half-Heusler LiCaP by r2SCANh → ΔE_f -1.12 eV atom⁻¹
NaAlS₂ [#166] by r2SCAN+rVV10 → mass per unit volume 2.69 g/cm3, formation energy ΔE_cp relative to the most competing phases 16 meV per atom, cohesive energy of the solid 4.16 eV atom⁻¹
Ca₂MoO₄ [#12], element: Li by r²SCAN → largest linear strain of the host on filling with lithium 2.0 %, mean potential for lithium intercalation 1.14 V, theoretical specific capacity for lithium insertion 108 mAh/g
K3Fe2(PO4)3 [C2/c] by r2SCAN+U → total magnetic moment per atom 0.00 μ_B/atom